Calculated properties

r2SCAN run on LiMgYAg (Pmm2), periodic 2/2 multilayer finished: mean distance from Li to its 8 nearest neighbours = 3.030 Å